DFT results

DD-PBE0 on HSE06 geometries predicts that the Al–S complex (Al_Si–S_Si) in Si (charge 0, spin 1/2, about Cs symmetry, nucleus: Si with 4 Si at 2.35 to 2.36 Å, 3.66 Å from the atom with the most spin) has a net unpaired spin inside the atomic Voronoi polyhedron of 0.019 electrons.